* tetragonal ScTiPt6 [P4/mmm, #123]: r2SCAN mean Bader basin volume V_Bader of Sc 9.1 Å³, mean Bader basin volume V_Bader of Ti 8.8 Å³, mean Bader basin volume V_Bader of Pt 17.5 Å³
* Zr4NiBi2 [I4/mcm]: r2SCAN principal component of the electric field gradient at the zirconium site 5.15 ×10²¹ V/m², EFG asymmetry parameter η at the Zr site 0.07, magnitude of e²qQ/h at the Zr site 21.9 MHz, highest ν_NQR(Zr) 6.57 MHz, principal component of the electric field gradient at the nickel site 4.77 ×10²¹ V/m², EFG asymmetry parameter η at the Ni site 0.00
* monoclinic CuC4ONH7Cl [C2/m, #12]: r2SCAN+SOC spin splitting of the valence band 0.00 meV, linear-in-k valence-band spin-splitting parameter 0.00 eV Å, magnitude of the conduction-band spin splitting 0.00 meV, linear spin-splitting coefficient of the conduction band 0.00 eV Å
* monoclinic KOsCl6 [C2/c, #15]: r2SCAN+rVV10 convex hull distance ΔE_hull 11 meV per atom, cohesive energy of the solid 3.31 eV/atom, crystal density 3.41 g/cm³, ΔEf with SOC -1.138 eV/atom